DFT results

* Pt₅Cr in #123, under biaxial strain of -1% in the (001) plane: DFT-LDA average DOS within approximately ±0.2 eV of the Fermi level 1.230 states/eV per atom, highest spin moment of any atom 0.000 μB
* TaRu3 in Pm-3m: optB88-vdW average DOS within approximately ±0.2 eV of the Fermi level 1.146 states/eV per atom, average band velocity magnitude at E_F 4.788 10⁵ m/s, Voigt–Reuss–Hill shear modulus 129.8 GPa, E_VRH 338.2 GPa, C11 397.9 GPa, C12 230.5 GPa
* CsCl-type LaIn in #221: optB88-vdW average DOS within approximately ±0.2 eV of the Fermi level 0.623 states/eV per atom, average band velocity magnitude at E_F 3.352 10⁵ m/s, Voigt–Reuss–Hill shear modulus 19.18 GPa, E_VRH 51.18 GPa, C11 61.40 GPa, C12 46.61 GPa
* GaBi in P2/m: HSE06 hybrid DFT average DOS within approximately ±0.2 eV of the Fermi level 0.411 states/eV per atom, average band velocity magnitude at E_F 11.70 10⁵ m/s
* Ge₇Si₂C in #160, pressure: 12 GPa: revTPSS average DOS within approximately ±0.2 eV of the Fermi level 0.106 states/eV per atom
* V₄N in #221, under biaxial strain of -0.5% in the (110) plane: DFT (PBEsol) average DOS within approximately ±0.2 eV of the Fermi level 1.227 states/eV per atom, total energy per atom referenced to zero strain 0.061 meV/atom, mean in-plane stress (negative in compression) -0.133 GPa
* LaCuO3 in Pm-3m, at 4 GPa: PBEsol+SOC average DOS within approximately ±0.2 eV of the Fermi level 0.224 states/eV per atom
* In₂AsP in #123, shear strain of +0.75% between the [001] and [110] directions: DFT-LDA average DOS within approximately ±0.2 eV of the Fermi level 0.599 states/eV per atom